DFT results

HSE06 hybrid DFT run on HfSc2Zn3 intermetallic (P4/mmm, #123) finished: bulk modulus B = 90 GPa
DFT (PBEsol) run on KRhS2 (R3m) finished: bulk modulus B = 72 GPa
DFT (PBEsol) run on Co6Al5Si (cobalt aluminum silicide) (Cmmm, #65) finished: bulk modulus B = 199 GPa
HSE06 hybrid DFT run on BaAu3Ni2 intermetallic (P6/mmm, #191) finished: bulk modulus B = 102 GPa